Formula & Symmetry & Functional & E$_{f}$ [eV/atom] \\
\hline
CdO2Sr & R-3m & SevenNet-l3i5 (machine-learned potential) & -1.88 \\